m-zirconia, Ta-La pair (Ta(Zr)–La(Zr)), charge +1, spin 1/2, about C1 symmetry, nucleus: Zr with 7 O at 2.01 to 2.38 Å, 2.22 Å from the atom with the most spin by PBEsol on HSE06 geometries (remark: not checked against measurements; a lower, rearranged state exists) -> CQ(⁹¹Zr) 26.8 MHz